Calculated properties

| compound | symmetry | system | functional | remark | result |
|---|---|---|---|---|---|
| Ga3AlP4 | P-1 | neutral Ga vacancy (site 3 of 3), 32-atom cell | BEEF-vdW | doubtful: the moment doesn't fit the electron count, so bands are partly filled on this k-mesh | total magnetization of the cell 0.557 μB; maximum site-projected spin moment 0.082 μB |
| Rh4ZnGe2 | P4/mmm | neutral N interstitial, 28-atom cell | PBEsol | - | DOS within ~0.4 eV of EF 0.311 states/eV per atom |
| NbTe5 (niobium telluride) | Cmcm, #63 | neutral Te antisite on the Nb site, simulation box of 36 atoms | HSE06+D3(BJ) | - | DOS within ~0.4 eV of EF 0.289 states/eV per atom |
| Sc3RuAl2 | P4/mmm | neutral Sc-on-Al antisite, 24-atom cell | TM | - | DOS within ~0.4 eV of EF 0.573 states/eV per atom |
| Mo2CSi | P-6m2, #187 | - | PBEsol | - | cell volume per atom 12.3 A^3/atom |
| ordered CaMg1.5Zn0.5 | R-3m, #166 | neutral O interstitial, simulation box of 24 atoms | PBEsol | - | DOS within ~0.4 eV of EF 0.587 states/eV per atom |
| Ca2Pd2In3 intermetallic | - | slab cut parallel to the (110) plane, roughly 8 angstroms thick, using the ordered phase's crystallographic axes, outermost calcium atoms replaced by strontium | HSE06 | - | DOS within ~0.2 eV of EF 0.410 states/eV per atom |
| Y4CTe2 (110) | C2/m, #12 | film 10.9 angstroms in thickness | HSE06 | - | work function Φ 2.45 eV |